Calculations on a surface Ru atom (bonded to H and 9 Ru, and to C of the adsorbate; 1.2 Å below the adsorbate-free surface's top heavy atom) beside reacted AlHMe2 (split into CH4Al (on O and Ru) and CH3 (on Ru)) on Ru(0001)-p(2×2)-O (θ = 1/4, hcp sites) (adsorption density 0.99 nm⁻²) with r2SCAN on r2SCAN+rVV10 geometries (remark: other products may be lower) yield a ground-state QTAIM charge of Ru of 0.08 e and a final-state Bader charge of Ru, including the core-hole charge of -0.21 e.